DFT results

When VSnSe4 [P2/m, no. 10] is calculated with BEEF-vdW, the electronic DOS in a window of about ±0.4 eV centered on the Fermi energy is 0.618 states/eV per atom, the degree of spin polarisation around EF is 53.25 % and the maximum spin magnetic moment on a single atom is 1.103 μ_B.
We ran HSE06 on ordered Cs1.5K1.5H2F [C2, no. 5] and found that its formation enthalpy is -1.03 eV per atom.
When the Ti3IrCo2 (10-10) surface [P-3m1, no. 164] (3.7 Å thick film) is calculated with PBEsol, the theoretical bandgap is 0.00 eV.
When the La_{Y} defect in YNiGe [Pnma, no. 62] (1 in every 8 substituted) is calculated with AM05, the electronic DOS in a window of about ±0.4 eV centered on the Fermi energy is 0.612 states/eV per atom.
When the Si_{Ga} defect (site 2 of 2) in ordered Ga0.75Al0.25As [Pmm2, no. 25] (1 in every 12 substituted) is calculated with PET-MAD-S 1.6 (machine-learned potential), the substitution energy is 0.79 eV.
When the (110) surface of Rb2Ni3S4 [Fmmm] (10.0 Å film) is calculated with r2SCAN, the vacuum work function is 3.91 eV.
We ran PET-OMAD-S (machine-learned potential) on TiV2WSi2 [Pm, no. 6] and found that its K0 is 176 GPa.
When the GeSi2 (001) surface [Pmna, no. 53] (8.3 Å film with H-terminated surfaces) is calculated with sX-LDA, the theoretical minimum direct band gap is 1.536 eV.
When ordered Mg0.25Cd0.75Te0.25Se0.75 [P1, no. 1] is calculated with HSE06, the theoretical bandgap is 1.60 eV.
We ran DD-RSH-CAM on Cu substituting for Si (site 1 of 3) in 6H-SiC [P63mc] (1 in 24) and found that its theoretical E_gap (HOMO-LUMO) is 0.000 eV.
We ran vdW-DF-C09 on the ScHfIrPd (110) surface [F-43m, no. 216] (6.9 Å thick film) and found that its vacuum work function is 3.65 eV.
We ran BEEF-vdW on a sheet of Pt2S3Se [P21/m] (2 layers) and found that its IP is 5.82 eV.